Simulation summary

With DFT (PBEsol), we obtain for hexagonal Ti3AsN2 (P63/mmc) (at the lattice parameters of Ti3AuN2) an intrinsic resistivity at 300 K of 48.2 μΩ cm.
Experiment gives TiSi2 (Fddd) a resistivity of 15 μΩ cm (C54, approximate). Calculations on C54 TiSi2 with r2SCAN meta-GGA yield an intrinsic resistivity at 300 K of 11.2 μΩ cm.
Calculations on SrNi2B2N (I4/mmm) with r2SCAN meta-GGA yield an intrinsic resistivity at 300 K of 42.7 μΩ cm.
With DFT (PBEsol), we obtain for orthorhombic Ta2TiCN2 (Ama2) an intrinsic resistivity at 300 K of 94.2 μΩ cm.
With r2SCAN meta-GGA, we obtain for tetragonal V2Pd (P4/nmm) an intrinsic resistivity at 300 K of 25.5 μΩ cm.
With DFT (PBEsol), we obtain for cubic MgHf3C (Pm-3m) an intrinsic resistivity at 300 K of 28.6 μΩ cm.
Calculations on TiTa2Ge2Si4 (C222) with r2SCAN meta-GGA yield an intrinsic resistivity at 300 K of 16.5 μΩ cm.
With DFT (PBEsol), we obtain for Au3In (Pmm2) (on the lattice of Au3Ag) an intrinsic resistivity at 300 K of 7.9 μΩ cm.